When Li on Bi's site in rhombohedral Bi2Se3 (R-3m) is calculated with DFT-HSE06 (remark: spin-orbit coupling matters here, and is left out; a charge may not be stable; this method missed its lab check), the transition level above valence band (+2/-2) is 0.08 eV and the transition level below conduction band (+2/-2) is 0.76 eV.